First-principles data

According to HSE06 hybrid DFT, trigonal FrLi3S2 (P-3m1) has a volume per atom of 34.0 Å^3/atom.